formula; symmetry; case; functional; remark; result
trigonal ZrTa2C3; P-3m1; neutral zirconium vacancy defect, supercell of 24 atoms; r2SCAN+SOC; -; average DOS within approximately ±0.4 eV of the Fermi level 0.239 states/eV per atom
tetragonal MoFeCuMg; P4mm; (110) face, thickness t = 5.6 Å; DFT-PBEsol; -; net spin moment 0.56 Bohr magnetons per atom
trigonal Ge2Sn; P-3m1; (11-20) face, H-terminated 8.6 Å slab; DFT-PBE; -; calculated lowest direct band-gap energy E_dir 0.555 eV
orthorhombic Zn6S3SeTe2; Pmm2; neutral hydrogen interstitial defect, supercell of 24 atoms; revPBE+D3(BJ); -; "net magnetic moment of the simulation cell (spin only) 0.960 μ_B; maximum atom-resolved spin moment 0.547 μ_B"
monoclinic Mo6C5; C2/m; (110) face, thickness t = 13.3 Å; DFT-PBE; -; work function φ 3.97 eV
orthorhombic Nb4N3; Fmmm; -; DFT (LDA); -; average DOS within approximately ±0.4 eV of the Fermi level 0.384 states/eV per atom
orthorhombic Sn3PbSSe2Te; Pmmm; -; DFT (LDA); doubtful; "Hill shear modulus 28.11 GPa; modulus of elasticity (Hill average) 72.62 GPa; νH 0.292; isotropic aggregate VP 3.717 km/s; S-wave velocity of the polycrystalline material 2.015 km/s; Debye temperature from elastic constants 224.8 K"
hexagonal Ni4InSb; P-6m2; neutral indium-on-antimony antisite defect, supercell of 36 atoms; DFT-r2SCAN; -; average DOS within approximately ±0.4 eV of the Fermi level 0.628 states/eV per atom
orthorhombic Ge3Sn; Pmn21; -; DFT-PBEsol; -; ΔHf 0.04 eV atom⁻¹
orthorhombic Si2CGe; Pmm2; neutral carbon-on-silicon antisite defect (next to 2 Ge and 2 Si), 32-atom supercell, referenced to the pure elements; DFT (LDA); doubtful: it includes the strain energy of another functional's geometry; defect formation energy 0.84 eV
trigonal HfSSe; P3m1; chlorine-for-selenium substitution, 1 of 9 replaced; r2SCAN+D3(BJ); -; substitutional energy -0.49 eV
monoclinic TiNb2Mo4; Cm; -; WC; -; average DOS within approximately ±0.4 eV of the Fermi level 0.834 states/eV per atom